{"formula": "TiO2", "sg": "Pnma", "case": "electrons", "xc": "HSE06 + SOC", "(S²σ/τ)_max at T = 300 K [×10¹⁰ W/(m K² s)]": 14, "(S²σ/τ)_max at T = 600 K [×10¹⁰ W/(m K² s)]": 32, "(S²σ/τ)_max at T = 900 K [×10¹⁰ W/(m K² s)]": 45}
{"formula": "V2WO6", "sg": "P42/mnm", "xc": "PBEsol+U", "high-frequency relative permittivity": 8.33, "ε_ion": 42.3, "optical refractive index": 2.89, "birefringence magnitude": 0.107, "sub-bandgap reflectance": 0.236, "electronic polarisability [Å³ per formula unit]": 16.2}
{"formula": "MgTiSiO5", "sg": "Cc", "xc": "r²SCAN", "Frohlich constant for electrons": 5.69, "αh": 7.17, "effective longitudinal optical phonon frequency [meV]": 77}
{"formula": "β-molybdenum disilicide", "case": "electrons", "xc": "HSE06 + SOC", "S at carrier concentration 1e+18 cm⁻³ and T = 600 K [μV K⁻¹]": -422, "S at carrier concentration 1e+19 cm⁻³ and T = 600 K [μV K⁻¹]": -375, "S at carrier concentration 1e+20 cm⁻³ and T = 600 K [μV K⁻¹]": -191, "S at carrier concentration 1e+21 cm⁻³ and T = 600 K [μV K⁻¹]": -78}
{"formula": "SC16 GaAs", "sg": "Pa-3", "case": "holes", "xc": "r2SCAN + SOC", "remark": "The undoped crystal's own electrons and holes change the coefficient by 10 μV/K or more up to 10¹⁹ per cm³ at 300 K, up to 10¹⁹ at 600 K and up to 10²⁰ at 900 K, and the second set's often at heavier doping and lower temperature too. Those values, of which some even have their sign reversed, hang on the gap, and on giving electrons and holes the same relaxation time. r2SCAN can close a real gap", "max. power factor/τ (Seebeck magnitude ≥ 100 μV/K, T = 300 K) [×10¹⁰ W/(m K² s)]": 3.3, "max. power factor/τ (Seebeck magnitude ≥ 100 μV/K, T = 600 K) [×10¹⁰ W/(m K² s)]": 15}
{"formula": "Sc2AlMoO6", "sg": "R3", "case": "temperature: 600 K", "xc": "r2SCAN+U", "median mean free path of heat-carrying phonons [nm]": 24, "median vg (heat carriers) [km s⁻¹]": 4.2, "median τ of heat-carrying phonons [ps]": 5.1}
{"formula": "MgFeRhO4", "sg": "P4122", "xc": "r2SCAN+U", "mean onsite force constant of the magnesium atoms [N/m]": 179, "mean onsite force constant of the iron atoms [N/m]": 289, "mean onsite force constant of the rhodium atoms [N/m]": 513, "mean onsite force constant of the oxygen atoms [N/m]": 225}
{"formula": "Hf3N4 (hafnium(IV) nitride)", "sg": "C2/m", "case": "temperature: 600 K", "xc": "r²SCAN", "lattice thermal conductivity along the a axis within a single 100 nm grain [W/m-K]": 3.5, "grain-interior phonon thermal conductivity parallel to b at 100 nm grain size [W/m-K]": 6.4, "κL ∥ c (within one 100 nm grain) [W/m-K]": 4.0}
{"formula": "ZnRuTeO6", "sg": "P42nm", "xc": "r²SCAN", "square root of the c-axis mean-square displacement (MSD) of O at 298 K [angstrom]": 0.064, "rms vibrational amplitude of oxygen in a direction perpendicular to c at 298 K [angstrom]": 0.077}
{"formula": "Sr3LaRhO6", "sg": "R-3c", "xc": "r²SCAN", "energy above the ground-state hull [meV per atom]": 0.0, "E_coh [eV/atom]": 5.62, "density [g/cc]": 6.11}
{"formula": "Al2VO(BO3)2", "sg": "R32", "xc": "r2SCAN+U and HSE06", "largest longitudinal piezoelectric stress constant [C/m2]": 0.18, "maximum longitudinal piezoelectric coefficient d33* [pC/N]": 1.2, "max. shear d coefficient [pC/N]": 2.5, "magnitude of dh [pC/N]": 0.0, "largest longitudinal piezoelectric voltage constant [mV m/N]": 24.6, "maximum thickness-mode electromechanical coupling coefficient k_t² [%]": 0.3}
{"formula": "InAl3P4", "sg": "P-43m", "case": "electrons", "xc": "r2SCAN + SOC", "S at carrier concentration 1e+18 cm⁻³ and T = 600 K [μV K⁻¹]": -602, "S at carrier concentration 1e+19 cm⁻³ and T = 600 K [μV K⁻¹]": -405, "S at carrier concentration 1e+20 cm⁻³ and T = 600 K [μV K⁻¹]": -215, "S at carrier concentration 1e+21 cm⁻³ and T = 600 K [μV K⁻¹]": -75}
{"formula": "Sr2TiO3F2", "sg": "P4/nmm", "case": "temperature: 300 K", "xc": "r²SCAN", "frequency below which phonons contribute 50% of κL in 100 nm grains [cm-1]": 110, "frequency below which phonons contribute 90% of κL in 100 nm grains [cm-1]": 419}
{"formula": "half-Heusler ZrRhSb", "xc": "r²SCAN", "wavenumber of the most intense Raman band [cm-1]": 207, "percentage contribution of the strongest mode to the total integrated Raman intensity": 93, "Raman scattering efficiency of the most intense mode [×10⁻⁹ per cm per sr]": 6200, "summed Raman efficiency ΣS_i (all peaks) [×10⁻⁹ per cm per sr]": 6600, "average ion-clamped dielectric constant": 15.08}
{"formula": "MgZnHfO4", "sg": "Imma", "case": "temperature: 300 K", "xc": "r²SCAN", "κ_lat [W/m-K]": 12, "isotopically pure lattice thermal conductivity [W/m-K]": 12, "lattice contribution to the thermal conductivity with 100 nm grains [W/m-K]": 6.0, "phonon thermal diffusivity [mm²/s]": 4.3, "isochoric heat capacity per unit volume [MJ/(m³ K)]": 2.76, "Cv-weighted anharmonic phonon linewidth as % of frequency": 2.0}
{"formula": "BaGd2ZnO5", "sg": "Pnma", "xc": "r²SCAN", "average frequency weighted by the Ba partial VDOS [cm-1]": 93, "average frequency weighted by the Gd partial VDOS [cm-1]": 145, "average frequency weighted by the Zn partial VDOS [cm-1]": 193, "average frequency weighted by the O partial VDOS [cm-1]": 359}